First-principles data

IrRu3 [C2/m]
functional: r2SCAN
⟨d⟩ from the Ru site to its 12 NNs: 2.689 angstrom

Al2Co3Ru [Cm]
functional: PBEsol
⟨d⟩ from the Ru site to its 12 NNs: 2.589 angstrom

Ru2V3 [C2/m]
functional: r2SCAN
⟨d⟩ from the Ru site to its 12 NNs: 2.713 angstrom